{"compound": "Rh7Al3", "space_group": "C2/m", "system": "(100) surface, 12.8 Å film", "method": "PET-MAD-S 1.6 (machine-learned potential)", "E_surf [J m⁻²]": 2.35}
{"compound": "ScZnIn2", "space_group": "Cmcm", "system": "(001) surface, 9.9 Å film", "method": "r2SCAN meta-GGA", "E_surf [J m⁻²]": 0.85}
{"compound": "Au5Zn4Al (110)", "space_group": "No. 123", "system": "4.5 Å thick film", "method": "GGA-PBEsol", "E_surf [J m⁻²]": 0.88}
{"compound": "CoPSe (100)", "space_group": "No. 14", "system": "11.1 Å thick film", "method": "r2SCAN+rVV10", "E_surf [J m⁻²]": 0.87}